First-principles data

CsRbIn2O2(010) slab (space group Cm), 3.6 Å film by SevenNet-l3i5 (machine-learned potential) (remark: doubtful: the cells may differ in a second way, such as a distortion that only some of them made, so their differences needn't come from the stated change) => γ_surf 0.14 J/m²
Hf2MnRh(110) slab (space group P4/mmm), 8.9 Å film by PET-OMat-S (machine-learned potential) => γ_surf 2.03 J/m²
Pd7Au5 (space group C2/m), (100) surface, 12.8 Å film by MACE-MPA-0 (machine-learned potential) => γ_surf 1.20 J/m²
MgCu2SnSe4 (space group Pmn21), (110) surface, 10.6 Å film by optB88-vdW (remark: doubtful: it includes the strain energy of another functional's geometry) => γ_surf 0.45 J/m²
KCN6O2 (space group P-1), (010) surface, 12.1 Å film by HSE06 => γ_surf 0.08 J/m²
Y6CSe3S2(010) slab (space group C2/m), 5.8 Å film by PET-OMat-S (machine-learned potential) => γ_surf 0.77 J/m²
Cu2HgSiSe2Te2(110) slab (space group Fmm2), 8.9 Å film by r²SCAN+D3(BJ) (remark: doubtful: it includes the strain energy of another functional's geometry) => γ_surf 0.62 J/m²
Pt2Ag3(10-11) slab (space group R-3m), 7.2 Å film by HSE06 (remark: doubtful: it includes the strain energy of another functional's geometry) => γ_surf 1.34 J/m²